First-principles data

[DFT (PBE)] c-boron nitride, under uniaxial strain of +2.4% in the [110] direction: D_calc = 3.397 g/cm3, average nearest-neighbor distance ⟨d_NN⟩ = 1.567 Å, shortest B nearest-neighbour distance = 1.567 Å, distance from boron to the furthest atom in its first coordination sphere = 1.592 Å, mean lateral strain ε_lat = -0.254 % [measured: unstrained BN (cubic, F-43m): density = 3.5 g/cm³ (approximate)]
[DFT-LDA] intermetallic La2Pt3Pd3 [P-4m2], -2% (100) biaxial strain: V/N = 17.4 Å³/atom